First-principles data

Crystal, Symmetry, Method, Remark, Result
CaC2-type BaO2, -, r2SCAN meta-GGA, -, elongation of the Wulff shape 1; ECS flatness 1.43; largest {hkl} Wulff area fraction 58 %; ⟨γ⟩_Wulff 0.43 J/m2; nanoparticle formation energy (size 5 nm) -2.020 eV/atom; sphericity of the Wulff shape 0.79
CsRb3V4F12, "P63/mmc, no. 194", r2SCAN+U, -, elongation of the Wulff shape 1.42; ECS flatness 1; largest {hkl} Wulff area fraction 39 %; ⟨γ⟩_Wulff 0.68 J/m2; nanoparticle formation energy (size 5 nm) -2.971 eV/atom; sphericity of the Wulff shape 0.93
ordered Ge0.5Si0.5O2, "I-4, no. 82", r2SCAN meta-GGA, with most of the surface rearranged, elongation of the Wulff shape 1.34; ECS flatness 1; ⟨γ⟩_Wulff 1.35 J/m2; nanoparticle formation energy (size 5 nm) -2.201 eV/atom
AlF3, "P4/nmm, no. 129", r2SCAN meta-GGA, with most of the surface rearranged, elongation of the Wulff shape 1; ECS flatness 1.02; largest {hkl} Wulff area fraction 40 %; ⟨γ⟩_Wulff 1.09 J/m2; nanoparticle formation energy (size 5 nm) -3.747 eV/atom; sphericity of the Wulff shape 0.96
BaSc2Se4, "Pnma, no. 62", r2SCAN meta-GGA, -, elongation of the Wulff shape 1.08; ECS flatness 1.04; largest {hkl} Wulff area fraction 28 %; ⟨γ⟩_Wulff 0.61 J/m2; nanoparticle formation energy (size 5 nm) -2.001 eV/atom; sphericity of the Wulff shape 0.95
TbLu3Br6, "C2/m, no. 12", r2SCAN+rVV10, -, elongation of the Wulff shape 5.41; ECS flatness 1.17; largest {hkl} Wulff area fraction 38 %; ⟨γ⟩_Wulff 0.18 J/m2; nanoparticle formation energy (size 5 nm) -1.604 eV/atom; sphericity of the Wulff shape 0.67
Ir3Si5, "P21/c, no. 14", r2SCAN meta-GGA, -, elongation of the Wulff shape 1.01; ECS flatness 1.05; largest {hkl} Wulff area fraction 17 %; ⟨γ⟩_Wulff 1.79 J/m2; nanoparticle formation energy (size 5 nm) -0.454 eV/atom; sphericity of the Wulff shape 0.93
V7S8, "P3121, no. 152", r2SCAN meta-GGA, -, elongation of the Wulff shape 1.03; ECS flatness 1; ⟨γ⟩_Wulff 1.02 J/m2; nanoparticle formation energy (size 5 nm) -1.168 eV/atom; sphericity of the Wulff shape 0.91
Bi4Sb3Te, "Pm, no. 6", r2SCAN+rVV10, -, elongation of the Wulff shape 1.08; ECS flatness 1.07; largest {hkl} Wulff area fraction 34 %; ⟨γ⟩_Wulff 0.40 J/m2; nanoparticle formation energy (size 5 nm) 0.091 eV/atom; sphericity of the Wulff shape 0.91
RbBa4O4, "P4/nmm, no. 129", r2SCAN meta-GGA, -, elongation of the Wulff shape 1; largest {hkl} Wulff area fraction 94 %
Rh7AsP3, "P4/nmm, no. 129", r2SCAN meta-GGA, -, elongation of the Wulff shape 1; ECS flatness 15.86; largest {hkl} Wulff area fraction 89 %; ⟨γ⟩_Wulff 0.27 J/m2; sphericity of the Wulff shape 0.34
In2V3Cl8, "C2/m, no. 12", r2SCAN+rVV10, -, elongation of the Wulff shape 2.08; ECS flatness 2.11; largest {hkl} Wulff area fraction 43 %; ⟨γ⟩_Wulff 0.21 J/m2; nanoparticle formation energy (size 5 nm) -1.455 eV/atom; sphericity of the Wulff shape 0.73